Calculated properties

Formula & Case & Method & Remark & Surface stress along the cell's 5.04 Å edge (positive if tensile) [N/m] & Surface stress perpendicular to the cell's 5.04 Å edge (positive if tensile) [N/m] & Magnitude of the shear surface stress along the cell's 5.04 Å edge [N/m] \\
\hline
freestanding Hf₀.₅Zr₀.₅O₂ membrane with (100) faces and 6 cation layers, derived from the polar oIII polymorph (Pca2_1) & polar axis: c, cation order: alternating Hf/Zr planes, added O (as peroxide): 1 per face per 26 Å² cell & r²SCAN+rVV10 & not checked against measurements & 0.96 & 0.96 & 5.30 \\
freestanding HfO₂ membrane with (110) faces and 16 cation layers, derived from the polar oIII polymorph (Pca2_1) & uncapped clean surfaces, c-axis polar & r²SCAN+rVV10 & not checked against measurements & -2.80 & 0.65 & 0.02 \\